Simulation summary

magnesium- and vanadium-codoped wurtzite AlN, with 16.7% and 8.33% of cation sites occupied, respectively, stress-free, single Al₃₆Mg₈V₄N₄₈ special quasirandom structure, lowest-barrier path found without constraints for polarization reversal in 48 formula units
functional: r2SCAN meta-GGA
remark: not checked against measurements
switching barrier: 79.6 meV per formula unit

formation of CH₂C(O)CHCC* and H* from adsorbed CH₂C(O)CHCCH on (010)-oriented ScSi with Sc/Si surface termination (Miller indices for c < a < b)
functional: r2SCAN+rVV10//rev-vdW-DF2
remark: not checked against measurements
reaction energy (each species adsorbed separately): 0.20 eV

borophosphosilicate glass (Si₂₈B₆P₄O₇₅, B:P:Si = 3:2:14), reaction Si-O + H2O → Si-OH + H-O of one molecule with one Si-O bond, a single typical 1.62 Å bond between the attacked Si (bound to 4 O) and the leaving O (bound to 2 Si, bond angle 143°)
functional: transition-state theory on r2SCAN+rVV10
remark: not checked against measurements; the glass is a bond-switching model; may be several orders of magnitude too high; rough, as the saddle's unstable mode wasn't resolved; no tunnelling or back reaction
log10 of the rate constant in s⁻¹ (once the molecule is beside the bond, 25 °C): -15.2
log10 of the rate per bond in s⁻¹ (in equilibrium with the gas at 1 bar, 25 °C): -18.0

reaction Ru(EtCp)2(g) + 1/3 CH3CH(CH3)OH(g) → Ru(s) + 1/3 CH3C(CH3)O(g) + 14/3 CH3CCH(g)
functional: rev-vdW-DF2
remark: this method missed its lab check, putting depositions too far uphill
electronic reaction energy: 8.68 eV
reaction free energy with each gas at 1 bar (200 °C): 4.80 eV
reaction free energy with each gas at 1 bar (300 °C): 4.08 eV
reaction free energy with each gas at 1 bar (400 °C): 3.36 eV

gaseous Pd(O2CH)2, name: bis(formato)palladium
functional: ωB97M-V//ωB97X-D3(BJ)
remark: not checked against measurements
vertical ionization energy: 10.26 eV
adiabatic ionization energy: 10.16 eV
vertical electron affinity: 1.30 eV
adiabatic electron affinity: 2.60 eV

clean W(110), reaction [C7H18NSi]* + Hf(NMe2)4 → NMe2* + [C7H18NSi]Hf(NMe2)3* (Hf(NMe2)4 = tetrakis(dimethylamido)hafnium) at a full inhibitor layer of (diethylamino)trimethylsilane (bound by SiMe3(NEt2) → SiC7H18N* + ½ H2; 2.0 per nm²), in-plane cell area 1.48 nm²
functional: optB88-vdW//r2SCAN+rVV10
remark: not checked against measurements; an unconfirmed saddle; its electronic state is in doubt
activation barrier (from the adsorbed state): 2.40 eV

the aqueous oxidation of the Ge-Si bond of GeH3-SiH3 (a cluster model of SiGe) by H2O2, 3 further explicit waters, etchant at 1 mol/L, multistep oxidation
functional: PBE0-D3(BJ)/SMD//B3LYP-D4
remark: this method missed its lab check; in ωB97M-V/SMD it lies below a neighboring minimum, so is no barrier from that side
Gibbs energy of the first transition state relative to the separated reactants (Si-O forms and 2 H transfers, 25 °C): 92.8 kJ/mol

otherwise H-covered Si(001)-(2×1) with SB steps (rebonded), reaction NH3(g) → NH2* + H* (dissociative adsorption) at the two atoms of the upper terrace's last dimer (bare Si and bare Si), in-plane supercell area 4.73 nm²
functional: RPBE//r2SCAN+rVV10
remark: not checked against measurements
adsorption energy before reaction (negative if bound): -0.84 eV
reaction energy (from the separated reactants to the product): -1.82 eV